First-principles data

a-SiO₂ (4.1 F/nm²), C atom (in C3H6O; bonded to 3 H and C; C-C 1.52 Å) of reacted acetone (inserted into a surface Si-O bond), at a coverage of 0.69/nm²
functional: r²SCAN on r²SCAN+rVV10 geometries
remark: one small patch, and a learned potential made the glass; the surface is metastable, as it has a lower form; other products may be lower
Q_Bader of C (ground state): 0.04 e
atoms-in-molecules (AIM) charge on C with the core vacancy present and its charge counted: -1.13 e
ΔN_Bader of the adsorbate (core-hole state minus ground state, overestimates charge transfer): 0.15